DFT results

C in Fd-3m, W on C's site
functional: HSE06
distance from the W atom to its nearest neighbour, C (charge +2): 1.81 Å
displacement of the W atom from the lattice site (charge +2): 0.54 Å
distance from the W atom to its nearest neighbour, C (charge +1): 1.84 Å
displacement of the W atom from the lattice site (charge +1): 0.08 Å
distance from the W atom to its nearest neighbour, C (charge 0): 1.85 Å
displacement of the W atom from the lattice site (charge 0): 0.03 Å